Bi2Te3, sheet by PBE+D3(BJ) => electron affinity χ 4.35 eV
CdGeCl6, sheet by r2SCAN+rVV10 => electron affinity χ 4.89 eV
VReS4, free-standing 2D crystal by DFT-LDA => electron affinity χ 4.79 eV
PtS2, free-standing 2D crystal by DFT-LDA => electron affinity χ 4.76 eV
TiSn2Se6, sheet, +1.5% uniaxial strain along a shortest lattice vector by DFT (PBE) => electron affinity χ 5.69 eV
Sb8Se6Te5S, sheet, +3% biaxial strain in its plane by HSE06@PBE (remark: doubtful) => electron affinity χ 4.00 eV
SnSe, free-standing 2D crystal, biaxially strained in plane by +3% by r2SCAN meta-GGA (remark: doubtful: it relaxed to a cell whose proportions differ from the given one's by over 8%) => electron affinity χ 3.32 eV
Ga3Se2S, free-standing 2D crystal, biaxially strained in plane by +1.5% by AM05 => electron affinity χ 4.09 eV
WTe2, free-standing 2D crystal, biaxially strained in plane by -1% by r2SCAN meta-GGA => electron affinity χ 3.60 eV
CdSnO2, free-standing 2D crystal, in the PbSnO2 lattice by DFT-LDA => electron affinity χ 3.53 eV
Ti3SeS5, free-standing 2D crystal by MS2 => electron affinity χ 5.60 eV
InGa5Te5Se, free-standing 2D crystal by DFT (PBEsol) (remark: doubtful) => electron affinity χ 3.79 eV
PbS, free-standing 2D crystal by r2SCAN meta-GGA => electron affinity χ 2.53 eV
Bi3SbSeSTe4, free-standing 2D crystal by DFT (PBEsol) (remark: doubtful) => electron affinity χ 4.45 eV
Mo2S3Se, sheet, +1% biaxial strain in its plane by HSE06@PBE (remark: doubtful) => electron affinity χ 3.55 eV
GeBiInTe4, free-standing 2D crystal, uniaxial strain of -1.2% parallel to the shortest primitive vector by DFT (PBEsol) (remark: doubtful: the cells may differ in a second way, such as a distortion that only some of them made, so their differences needn't come from the stated change) => electron affinity χ 5.15 eV
YLuCl6, sheet by DFT (PBEsol) => electron affinity χ 3.20 eV
HfSe2, free-standing 2D crystal, uniaxial ΔL/L0 = +2.4% along the in-plane direction orthogonal to a shortest lattice vector by DFT (PBE) => electron affinity χ 5.06 eV
GaTe, sheet, +1% uniaxial strain in its plane, at right angles to a shortest lattice vector by PBE+D3(BJ) => electron affinity χ 3.84 eV
ZnSnS2, free-standing 2D crystal by PBE+SOC (remark: doubtful) => electron affinity χ 4.31 eV
ordered Al0.625Ga0.375Te0.5Se0.5, free-standing 2D crystal by HSE06@PBE (remark: doubtful) => electron affinity χ 3.54 eV
Bi2S3, sheet by HSE06@PBE => electron affinity χ 5.13 eV
GeTe, sheet by DFT (PBE) => electron affinity χ 3.38 eV
MoS2, free-standing 2D crystal by r2SCAN meta-GGA => electron affinity χ 4.45 eV